First-principles data

TeSeO6 (R-3), 1 + 1 superlattice; PBEsol; electron effective mass m* 0.43 m_e
LuIn2AuO6 (P-1); HSE06; electron effective mass m* 1.03 m_e